| compound | space group | system | method | result |
|---|---|---|---|---|
| rhombohedral Fe$_{12}$As$_{5}$ | R32 | - | r2SCAN | density 7.84 g/cm³; energy above competing phases 72 meV/atom; cohesive energy 4.13 eV/atom; states at Fermi level 0.45 per eV per atom |
| RuRh36Sn23 | R3 | no spin | r2SCAN | density 10.21 g/cm³; cohesive energy 4.91 eV/atom; states at Fermi level 0.60 per eV per atom |
| Mg3Hf2Ni2 | Cmmm | - | r2SCAN | density 6.91 g/cm³; energy above competing phases 29 meV/atom; cohesive energy 4.14 eV/atom; states at Fermi level 0.41 per eV per atom |
| Y7In8AlTe16 | R-3m | - | HSEsol | density 5.84 g/cm³; energy above competing phases 48 meV/atom |
| orthorhombic NaAgGeO$_{3}$ | P2$_{1}$2$_{1}$2$_{1}$ | - | r2SCAN | density 4.83 g/cm³; energy above competing phases 55 meV/atom; cohesive energy 4.13 eV/atom |
| orthorhombic RbGdHgSe$_{3}$ | Cmcm | - | r2SCAN | density 6.14 g/cm³; energy above competing phases 3 meV/atom; cohesive energy 3.55 eV/atom |
| orthorhombic Pd$_{3}$Sn$_{2}$Sb | Pnma | - | r²SCAN+rVV10 | density 9.43 g/cm³; energy above competing phases 4 meV/atom; cohesive energy 4.34 eV/atom; states at Fermi level 0.36 per eV per atom |
| tetragonal ThPd$_{2}$Ge$_{2}$ | I4/mmm | - | r2SCAN | density 10.35 g/cm³; energy above competing phases -50 meV/atom; cohesive energy 5.21 eV/atom; states at Fermi level 0.42 per eV per atom |